Within r²SCAN+rVV10, K₂SbNbO₆ (Pm) (+4.5% shear strain between [100] and [010]) is found to have a calculated band gap of 1.2 eV.